Compound	Space group	experiment	Method	E_form [eV/atom]
Au2CdSnSeTe3	Cm, no. 8	-	vdW-DF3-opt2	-0.10
Ag2ZnGeS4	Pc, no. 7	Ag2ZnGeS4 (phase not stated): formation enthalpy = -449.2 kJ/mol, or -0.582 eV/atom (298 K)	PET-OMAD-S+D3(BJ) (machine-learned potential)	-0.44